r2SCAN run on Ca(HSeO₃)₂·H₂O [P1̄, #2] finished: slope of E_g versus pressure = -28.4 meV/GPa, computed volume deformation potential of the band gap a_V = 0.92 eV, computed rate of change of the minimum vertical gap with the natural logarithm of volume = 0.63 eV, K = 32.3 GPa